Calculations on Fᵢ–Ca_Ga in hexagonal GaN (charge -1, spin 1/2, about C1 symmetry, nucleus: Ga with 4 N at 1.89 to 1.94 Å, 1.89 Å from the atom with the most spin) with HSE06 (remark: the isotropic part lacks core polarization) yield a ⁶⁹Ga A-tensor eigenvalue of least magnitude of -112 MHz, a gallium-69 hyperfine parameter along the principal axis of second-strongest coupling of -127 MHz and a ⁶⁹Ga principal hyperfine coupling constant (largest in magnitude) of -129 MHz.